Computed values

[PET-OMat-S (machine-learned potential)] Al4As7Ga3 (space group R3m, no. 160), R3m order with 43% unlike pairs: relative energy taking the R3m atomic ordering with 14% unlike-species pairs as zero = 0.127 meV per atom